DFT results

## Mg3HgS4 [P-43m]
SCAN results
hole eff. mass (directional harmonic avg.): 0.584 mₑ

## Sr2TaNO3 [Immm], at 4 GPa
GGA-PBEsol results
hole eff. mass (directional harmonic avg.): 0.328 mₑ

## InSe, 2D sheet, uniaxial strain of +1.6% parallel to the shortest primitive vector
r²SCAN results
remark: doubtful
hole eff. mass (directional harmonic avg.): 4.100 mₑ

## Mg4SSe3 [Amm2], +3.6% biaxial strain in the (001) plane
GLLB-SC results
hole eff. mass (directional harmonic avg.): 0.713 mₑ

## N [C2/c, #15], external pressure of 6 GPa
DFT-LDA results
hole eff. mass (directional harmonic avg.): 2.981 mₑ

## GaAl₅P₄Sb₂ [Cm, #8]
DFT-LDA results
hole eff. mass (directional harmonic avg.): 0.273 mₑ

## ScSbSe₃, 2D sheet, +1.6% equibiaxial in-plane strain
GGA-PBEsol results
hole eff. mass (directional harmonic avg.): 0.377 mₑ
E_strained − E_unstrained: 3.692 meV per atom
mean in-plane stress (σxx + σyy)/2 (negative in compression): 1.474 N/m

## ThZrTiO6 [Cm], -0.8% uniaxial strain along [100]
GGA-PBEsol results
hole eff. mass (directional harmonic avg.): 1.549 mₑ
E_strained − E_unstrained: 0.409 meV per atom
σ_uniaxial (tensile > 0): -1.196 GPa

## Cd3PbSe2Te2 [Fmm2]
GGA-PBEsol results
hole eff. mass (directional harmonic avg.): 0.726 mₑ

## AgC₂N₃ [Pnma, #62]
mTASK results
hole eff. mass (directional harmonic avg.): 3.656 mₑ

## K₂Ga₂As₃ [P2₁/c, #14], +2.25% uniaxial strain parallel to [100]
AM05 results
hole eff. mass (directional harmonic avg.): 0.360 mₑ

## Ge₂H₁₂B₂N₂ [P2₁/c, #14]
r2SCAN+rVV10 results
remark: doubtful
hole eff. mass (directional harmonic avg.): 2.404 mₑ

## C5H6N2O5 [P-1]
rVV10 results
hole eff. mass (directional harmonic avg.): 2.189 mₑ

## PdO₂F₂ [P-1, #2], +1.6% equibiaxial strain in (100)
r2SCAN+D3(BJ) results
remark: doubtful
hole eff. mass (directional harmonic avg.): 3.293 mₑ

## KIrS₂ [P6₃/mmc, #194]
WC results
hole eff. mass (directional harmonic avg.): 0.948 mₑ

## hexagonal WO3 [P6/mmm]
DFT-LDA results
remark: doubtful
hole eff. mass (directional harmonic avg.): 1.743 mₑ

## CuFeBr₂I₂ [P1, #1], +1% equibiaxial strain in (010)
HSE results
hole eff. mass (directional harmonic avg.): 2.318 mₑ
max. atomic spin moment ms: 3.932 Bohr magnetons
E_strained − E_unstrained: 0.327 meV per atom
mean in-plane stress (negative in compression): 0.138 GPa

## CHN₅O₃ [Cc, #9], -2.4% [001] uniaxial strain, lateral dimensions fixed
rVV10 results
remark: doubtful
hole eff. mass (directional harmonic avg.): 4.346 mₑ

## Sc₂CoAlO₆ [R3, #146]
r²SCAN results
hole eff. mass (directional harmonic avg.): 3.608 mₑ

## C18H18Cl2N2O2 [P-1], -1% biaxial strain in the (010) plane
rVV10 results
remark: doubtful
hole eff. mass (directional harmonic avg.): 3.377 mₑ

## CsScSe2 [C2/c]
GGA-PBEsol results
hole eff. mass (directional harmonic avg.): 1.287 mₑ
isotropic shear modulus μ (Hill approximation): 6.45 GPa
Hill-averaged Young's modulus: 16.86 GPa
ν_VRH: 0.307
polycrystalline longitudinal sound velocity: 2.450 km s⁻¹

## C₄H₃IN₂ [Pnma, #62]
PBEsol+D3(BJ) results
hole eff. mass (directional harmonic avg.): 1.861 mₑ

## SrCdF4 [Cmcm]
r²SCAN results
remark: doubtful
hole eff. mass (directional harmonic avg.): 2.682 mₑ

## TlLiHgTe₂ [I-4m2, #119]
r²SCAN results
hole eff. mass (directional harmonic avg.): 0.347 mₑ
C11: 49.59 GPa
C12: 10.17 GPa
C13: 15.65 GPa
C33: 45.95 GPa